manganese cluster containing 6 atoms, supported on copper(111), most favorable adsorption geometry found, cluster unreacted with the surface | RPBE (remark: the same calculation in r2SCAN+rVV10 missed its lab check) | E$_b$/n relative to isolated adatoms (positive = attractive): 0.35 eV | E_(N−1) + E$_1$ − E$_N$ (adsorbed clusters and isolated adatom): 0.61 eV | cluster binding energy per atom with respect to atoms in vacuum (> 0 if bound): 2.39 eV | fragmentation energy, N → 4 + 2 atoms, both fragments adsorbed: 1.10 eV | fragmentation energy, N → 3 + 3 atoms, both fragments adsorbed: 1.00 eV
Pt_2 on clean TaC(100), most favorable adsorption geometry found, cluster unreacted with the surface | RPBE (remark: the same calculation in r2SCAN+rVV10 missed its lab check) | E$_b$/n relative to isolated adatoms (positive = attractive): 0.25 eV | E_(N−1) + E$_1$ − E$_N$ (adsorbed clusters and isolated adatom): 0.50 eV | energy per atom relative to the bulk metal: 0.43 eV | cluster binding energy per atom with respect to atoms in vacuum (> 0 if bound): 4.40 eV
clean distorted cubic TaN(100) surface with an adsorbed Au_5 cluster, most favorable adsorption geometry found, cluster unreacted with the surface | GGA-PBEsol (remark: the same calculation in r2SCAN+rVV10 missed its lab check; the thin slab's layers came apart, and that gain counts as binding; a larger cell may hold a lower, longer shape; a soft, vacancy-free slab, unlike the real crystal) | E$_b$/n relative to isolated adatoms (positive = attractive): 0.33 eV | E_(N−1) + E$_1$ − E$_N$ (adsorbed clusters and isolated adatom): 0.58 eV | energy per atom relative to the bulk metal: 0.34 eV | cluster binding energy per atom with respect to atoms in vacuum (> 0 if bound): 3.40 eV | fragmentation energy, N → 3 + 2 atoms, both fragments adsorbed: 0.64 eV
a 5-atom Cu cluster on α-cristobalite SiO2(101) with 4.9 Cl per nm², lowest form found, unreacted with the surface | GGA-PBEsol (remark: the same calculation in r2SCAN+rVV10 missed its lab check) | E$_b$/n relative to isolated adatoms (positive = attractive): 1.99 eV | energy per atom relative to the bulk metal: 1.92 eV | cluster binding energy per atom with respect to atoms in vacuum (> 0 if bound): 2.16 eV